| Crystal | System | Theory | Remark | Trap energy E$_T$ − E$_V$ for the +1/0 transition, with respect to the a-GeO$_2$ valence band [eV] | Thermodynamic transition level (+1/0), energy below the conduction band minimum of amorphous GeO$_2$ [eV] |
|---|---|---|---|---|---|
| GeO$_2$/Ge(110) interface with a nearby oxygen vacancy | a-GeO$_2$ side, 4.4 Å from interface 1, site with 2 Ge nearest neighbors | HSE | one site in one model; one charge is only metastable; this method missed its lab check | 2.13 | 3.06 |